Calculated properties

formula & space group & system & functional & remark & result \\
\hline
Cu monomer on Ru(0001) with a quarter of the first-layer atoms replaced by Ta & - & - & transition-state theory on PBEsol with r2SCAN+rVV10's prefactor & not checked against measurements; the added element's arrangement is assumed & Γ_hop per path in the easiest direction at 25 °C 1.7e+06 s⁻¹; Γ_hop per path in the easiest direction at 100 °C 2.8e+07 s⁻¹; Γ_hop per path in the easiest direction at 250 °C 6.9e+08 s⁻¹; Γ_hop per path in the easiest direction at 400 °C 4e+09 s⁻¹ \\
OH-terminated m-HfO2(-111) (terminal OH: 2.3 nm⁻², bridging OH: 2.3 nm⁻²) & - & O atom (bonded to P, and to Hf of the surface) of intact adsorbed BuPO3H2, adsorbate coverage of 0.76 per nm² & r2SCAN ΔSCF on r2SCAN+rVV10 geometries & not checked against measurements; at best metastable, as a reacted form is lower & core-level O 1s binding-energy shift (relative to O bonded to P in gaseous BuPO3H2) -0.29 eV; initial-state part of the O 1s shift (relative to O bonded to P in gaseous BuPO3H2) 1.16 eV; final-state (screening) part of the O 1s shift (relative to O bonded to P in gaseous BuPO3H2) -1.45 eV \\
dissociation of adsorbed SiH3I into adsorbed SiH3 and I on Cu(111) & - & - & optB88-vdW//rev-vdW-DF2 & the same calculation in rev-vdW-DF2 missed its lab check & reaction barrier measured from the adsorbed reactant 0.03 eV; TS energy vs. gas-phase reactant -0.49 eV \\
hydrogen interstitial (H_i) in a-InGaZnO4 quenched at a rate of 3 K/ps & - & hydroxyl O bridging Zn at 2.02 Å, Ga at 2.16 Å and In at 2.32 Å, 1.74 Å between H and the next-closest O, defect in the +1 state & DFT (r2SCAN) & a learned potential made the glass; this method's wavenumbers just missed their lab check & O-H stretching mode frequency (harmonic) 3201 cm-1; d(O–H) 0.991 Å; Q_B(H) 0.61 e \\
La-doped wurtzite AlN with La on 16.7% of cation sites & - & (0001) film, equibiaxial strain +1%, one SQS realization, cell contents Al40La8N48 & DFT (LDA) & the same calculation in r2SCAN+rVV10 missed its lab check & electromechanical coupling coefficient k_t² 6.4 % \\
a-Ga-Zn-O (cation ratio Ga:Zn = 5:1) & - & H atom (neighbours Ga at 1.59 Å (which has 3 O), Ga at 1.98 Å (3 O); nearest O at 2.44 and 2.67 Å) at an O vacancy holding one H (charge 0; as H on metal; the missing O was bonded to 3 Ga and 1 Zn; nearest metals Ga at 1.6 Å, Ga at 1.9 Å, Ga at 2.3 Å, Zn at 2.7 Å and Ga at 3.4 Å) & HSE06 on r2SCAN geometries & not checked against measurements; a learned potential made the glass; this form is never the stable one in HSE06 & ¹H isotropic hyperfine coupling constant 68.6 MHz; smallest-magnitude eigenvalue of the ¹H hyperfine matrix 58.9 MHz; ¹H HFCC (intermediate-magnitude principal component) 60.4 MHz; ¹H A-tensor principal value (largest by absolute value) 86.4 MHz \\
Rh & Fm-3m, no. 225 & fluorine interstitial defect, p(HF) = p(H2) = 1 bar, assuming no compound formation & DFT (r2SCAN) & not checked against measurements & log10 of the fluorine solubility (atoms per host atom) at 100 °C -74.2; log10 of the fluorine solubility (atoms per host atom) at 400 °C -43.2; log10 of the fluorine solubility (atoms per host atom) at 800 °C -28.8 \\
amorphous In-Ga-Zn oxide (In:Ga:Zn = 10:1:1) & - & Ga atom (bonded to 4 O; 3.62 Å from the defect) at an O vacancy (charge +2; the missing O was bonded to 2 In, 1 Ga and 1 Zn; nearest metals Zn at 1.9 Å, In at 2.3 Å, In at 2.5 Å, Ga at 2.5 Å and Ga at 3.6 Å) & DFT (r2SCAN) & not checked against measurements; a learned potential made the glass; without the cell's charged background, about 0.2 eV higher per unit of positive charge; with the core hole its sign may differ & initial-state gallium 1s core-electron binding energy minus its mean value in the film without defects -0.12 eV; initial-state Ga 1s core-level binding energy shift relative to the same atom in the defect-free structure 0.00 eV \\
tungsten substituting for gallium together with added hydrogen near the amorphous SiO2/amorphous InGaZnO4 interface & - & depth in a-InGaZnO4 = 6.1 Å, relative to interface 1 & hybrid DFT (HSE06) & one site in one model; includes a wider rearrangement of the stack; an unsure charge correction; the passivant doesn't stay bonded at the defect; not checked against measurements & binding energy of H relative to a free H atom (positive if bound), charge state +3 before and after binding 2.68 eV; detachment energy of hydrogen as a free atom when the Fermi level lies at the valence band edge of amorphous InGaZnO4 5.15 eV; H binding energy with E_F at midgap of a-InGaZnO4 (free-atom reference, positive = bound) 3.84 eV; binding energy of H relative to a free H atom (positive if bound), Fermi level at the CBM of amorphous InGaZnO4 2.68 eV \\
bare Mo(110) & - & Mo atom (in ClMo; bonded to Cl, and to 4 Mo of the surface) of reacted MoCl5 (split into ClMo (on Mo) and 4 × Cl (on Mo)), coverage 0.89 per nm² & PBEsol ΔSCF on r2SCAN+rVV10 geometries & not checked against measurements; other products may be lower; less sure for a transition metal in a compound & vacuum-referenced Mo 3d5/2 binding-energy shift from Mo bonded to 6 C in gas-phase molybdenum hexacarbonyl (using the adsorbate-free surface's work function) -2.70 eV \\
α-quartz SiO2 & P3_221, no. 154 & niobium-for-silicon substitution, charge -1, spin 1, about C2 symmetry, nucleus: O with 1 Si at 1.58 Å and 1 Nb at 2.02 Å, 2.02 Å from the atom with the most spin, mean of 2 alike & r2SCAN on HSE06 geometries & in a test radical the isotropic part was over 25% off the all-electron value & isotropic hyperfine parameter a for ¹⁷O -2.73 MHz; anisotropic ¹⁷O hyperfine coupling constant b (A∥ = a + 2b) 3.01 MHz \\
otherwise H-saturated Si(001)(2×1) & - & reaction Br* + H* → HBr(g) (recombinative desorption) at facing atoms of two dimer rows (Ge-Br and Ge-H), 2.36 nm² slab cell & rev-vdW-DF2//r2SCAN+rVV10 & not checked against measurements; a state with two lone dangling bonds may have a lower, spin-polarized form & reaction energy including product desorption 2.52 eV \\
Si(100)(2×1)-Cl, one Cl atop each dimer atom & - & etch step (*Si)SiCl3 → *SiCl + SiCl2(g) (SiCl2 leaving; once the site has reacted with 2 Cl2), lateral cell area of 1.18 nm² & HSE06-D3(BJ)//r2SCAN+rVV10 & r2SCAN+rVV10 missed its lab check on barriers; includes the strain of a crowded layer & energy barrier 0.90 eV; reverse barrier height referenced to the adsorbed products 0.28 eV; highest overall barrier between any state and a later state, with the desorption step counted 0.94 eV \\
anatase (TiO2) & - & defect pair of an aluminum-for-titanium substitution and a fluorine-for-oxygen substitution, q = 0 & DFT (r2SCAN) & - & Bader effective charge of an individual O atom at a distance of 2.0 Å from the defect center -1.27 e; mean Bader charge on 2 O atoms at 2.1 Å from the defect centre -1.26 e; Bader effective charge of an individual O atom at a distance of 2.2 Å from the defect center -1.27 e; Bader effective charge of an individual Ti atom at a distance of 2.6 Å from the defect center 2.31 e; Bader effective charge of an individual O atom at a distance of 2.8 Å from the defect center -1.27 e; Bader effective charge of an individual Ti atom at a distance of 3.0 Å from the defect center 2.32 e \\
interstitial F at the coincidence interface of B20 CoSi(001) with Ta-terminated WC-type TaN(0001) & - & lowest-energy site, one solute atom per 1.54 nm², 8:21 surface unit cell match, twist angle 0°, TaN strain -0.5% and -1.5% & DFT (r2SCAN) & an idealized interface, with no sites tried inside the TaN; may not be fully relaxed; the host has moments that may be an artifact; the interface was relaxed in a higher electronic state & smallest F-Ta spacing around the F solute 2.00 Å; smallest F-Si spacing around the F solute 2.52 Å; smallest F-N spacing around the F solute 2.58 Å; Bader charge of solute F -0.82 e; atomic magnetic moment of the F solute, Hirshfeld partitioning 0.00 μ_B; Voronoi atomic volume of segregated F 11.4 Å³ \\
Mo3Si-on-Mo3Si(110) thermal ALD (Si-terminated starting surface, MoO2Cl2 pulse then SiH3Cl pulse) & - & doses: 10 Pa for 2 s then 100 Pa for 10 s, with 5 s purges & a mean-field microkinetic model on optB88-vdW//rev-vdW-DF2 (worse than guessing on published processes) & this model missed its lab check; some by-products' volatility is assumed; saturation is unsure, as dense layers rebuild the surface; no growth of Mo3Si, with solid SiO2 favoured; that may be false, as this functional puts deposition too far uphill; not yet steady & net Mo growth per cycle at 100 °C 0.0091 atoms/nm²; net Si growth per cycle at 100 °C 0.018 atoms/nm² \\